First-principles data

## gas-phase reaction SnCp2 → SnCp + Cp
r2SCAN-D4//PBE0-D3(BJ) results
remark: not checked against measurements
bond dissociation enthalpy at 298 K: 257.5 kJ/mol